DFT-r2SCAN predicts that Al diffusion along the Σ17 (410)[001] symmetric tilt grain boundary in fcc Cu (remark: this method missed its lab check; may depend on the cell's width) has a [1-40] diffusion activation energy, migration plus any defect formation of 1.40 eV, an activation energy in the easiest direction minus the bulk value of -1.15 eV and a difference between grain-boundary and bulk activation energies plus segregation energy (lowest-barrier direction) of -1.31 eV.